Simulation summary

Task: estimate the r2SCAN+rVV10 result for BaSrHgAs2 [Cmc2_1].
Answer: n-type DOS effective mass 0.14 m_e, effective density of states in the conduction band at 300 K 1.3e+18 cm⁻³, CB1–CB2 separation 0.77 eV, mh 0.32 m_e, mdh* 0.40 m_e and hole effective density of states (Nv) at 300 K 6.2e+18 cm⁻³